Computed values

Calculations on the step along [1-210] (that of faces tilted towards (10-10)) on the (10-11) surface of Co (P63/mmc) (unreconstructed, terrace ending in a close pair of planes, one layer high, from the vicinal (40-43) surface with terraces 17.0 Å wide, second lowest-energy edge termination in PBEsol, whose least coordinated atom is Co with 6 neighbours) with RPBE on rescaled PBEsol geometries (remark: the same calculation in r2SCAN+rVV10 missed its lab check; depends on the convention for the terraces' area, here their perpendicular projection) yield an energy to form one repeat length of step edge of 385 meV and a formation energy per unit length of step edge of 153.2 meV/Å.

With RPBE on rescaled PBEsol geometries, we obtain for an open-type step running in the [11-2] direction on the (111) facet with titanium termination of TiN (Fm-3m, cubic) (unreconstructed single-layer step, (7 11 9) vicinal, 13.4 Å terraces, second-lowest-energy PBEsol edge termination at midway chemical potentials, least-coordinated atom Ti with 2 neighbours, stoichiometric) (remark: the same calculation in r2SCAN+rVV10 missed its lab check; the unreconstructed terrace may be unstable against steps) an energy to form one repeat length of step edge of 459 meV and a formation energy per unit length of step edge of 87.5 meV/Å.

Calculations on the B step edge (close-packed, triangular microfacet) on the (111) face of Ni (Fm-3m, cubic) (vicinal model: unreconstructed (331), single-height steps, terrace width = 5.0 Å) with r²SCAN+rVV10 on rescaled PBEsol geometries (remark: this method missed its lab check) yield an energy to form one repeat length of step edge of 421 meV and a formation energy per unit length of step edge of 171.7 meV/Å.